Computed values

crystal & case & method & remark & half the slab's total excess 2D stress along the 7.11 Å lattice vector (tensile positive) [N/m] & excess in-plane normal force per unit width per face perpendicular to the 7.11 Å cell edge (positive in tension) [N/m] & unsigned excess shear stress τ per film face along the cell's 7.11 Å side [N/m] \\
\hline
vacuum-separated HfO₂ (111) slab containing 2 cation planes and constructed from the non-centrosymmetric orthorhombic structure (space group Pca2_1) & polar axis along c, 4 × (O → 2 F) per face per 45 Å² cell, face polarity as cut & r2SCAN+rVV10 & not checked against measurements; the film left that phase as it relaxed, and what it became depends on the search; the phase may yet survive in DFT & -1.37 & 0.48 & 0.10 \\